{"formula": "hexagonal Zr3Nb3SiAs2", "sg": "No. 189", "xc": "PBEsol", "E_form [eV per atom]": -0.82}
{"formula": "rhombohedral Pb4ZnS4Se", "sg": "No. 160", "xc": "r²SCAN+rVV10", "E_form [eV per atom]": -0.67}